interstitial La in amorphous Na2Si2O5, q = +3, midgap Fermi level, mean over the most stable site in each supercell by HSE06 on r2SCAN geometries (remark: not checked against measurements; a learned potential made the glass) => solution energy (atomic La reference) -8.92 eV
lone W adatom at a step of Rh(100) whose edge runs along a close-packed row by transition-state theory on PBEsol (remark: the same calculation in r2SCAN+rVV10 missed its lab check on barriers; the adatom is metastable, as it's lower once it enters or rearranges the surface) => jump rate per path parallel to the step at its foot, 25 °C 4.3e-06 s⁻¹, jump rate per path parallel to the step at its foot, 100 °C 0.017 s⁻¹, jump rate per path parallel to the step at its foot, 250 °C 220 s⁻¹, jump rate per path parallel to the step at its foot, 400 °C 42000 s⁻¹
a-HfO2 slab with a surface OH concentration of 6.7 per nm², reaction O-H* + Si2Cl6 → O-Si(SiCl3)Cl2* + HCl (first ligand exchange; SiCl3 = trichlorosilyl), in-plane supercell area of 1.19 nm² by r2SCAN+rVV10 (remark: this method missed its lab check on barriers; a lower path may exist; one patch of a glass that a learned potential made; other bonds change too; the saddle covers only part of the step) => activation energy from the adsorbed state 0.73 eV, transition state energy ETS referenced to the non-interacting reactants -1.02 eV, reverse energy barrier starting from an intermediate 0.19 eV, effective activation barrier E_eff (maximum height of any state above any preceding state, desorption included) 0.83 eV
gaseous SOF2, name: thionyl fluoride by binary-encounter-Bethe (BEB) theory on G0W0 levels//ωB97X-D3(BJ) (remark: not checked against measurements) => total cross section for ionization by electron impact at 15 eV 0.157 Å², total cross section for ionization by electron impact at 20 eV 0.985 Å², total cross section for ionization by electron impact at 30 eV 2.95 Å², total cross section for ionization by electron impact at 50 eV 5.11 Å², total cross section for ionization by electron impact at 70 eV 5.99 Å², total cross section for ionization by electron impact at 100 eV 6.36 Å²
2H-aluminum nitride, interstitial nitrogen next to a scandium atom occupying an aluminum lattice site (N_i–Sc_Al), most stable configuration of each charge state by DFT-HSE06 (remark: not checked against measurements) => ε(0/+) − Ev 1.74 eV, pressure coefficient of the (+1/0) charge transition level with respect to the valence band edge -9 meV/GPa, pressure coefficient of EC − ε(+1/0) 53 meV/GPa
scandium trialuminide (space group No. 221), freestanding 0.71 nm thick membrane with (111) surface orientation, made, 3-atomic-layer film with current flowing along [1-21] at 300 K by PBEsol on rescaled r2SCAN geometries (remark: not checked against measurements; very sensitive to the Fermi level) => Sharvin conductance per unit width 2.51 G₀/nm, area-specific ballistic conductance G_bal/A 0.276 ×10¹⁵ S/m², ratio of ballistic conductance per cross-sectional area to that of the bulk 0.487, fraction of bulk conductivity at the same constant scattering time 0.176
an extra Na atom in amorphous Ta39Al14N47, relaxed from the largest voids, mean over sites by PBEsol on r2SCAN geometries (remark: not checked against measurements; a learned potential made the glass) => heat of solution relative to bulk Na 0.87 eV
otherwise clean Ge(001)-(2×1) surface, reaction SnH2* → SnH* + H* (decomposition of an adsorbed fragment; the group's H moves to a surface Ge atom that is two bonds from its site) bridging the two atoms of one dimer (Ge and Ge), A = 2.56 nm² per surface cell by r2SCAN+rVV10 (remark: this method missed its lab check on barriers) => E_act 0.47 eV, Ea,rev 1.45 eV